Calculated properties

* Ga3Bi (P4mm), Ge substituting for Ga (next to 4 Bi and 4 Ga), 1 in 24: PBEsol density of states within about 0.4 eV of the Fermi energy 0.443 states/eV per atom
* HfCoGe(001) surface (Pnma, orthorhombic), 3.6 Å thick layer: vdW-DF-C09 (remark: doubtful: it includes the strain energy of another functional's geometry) E_surf 2.62 J/m2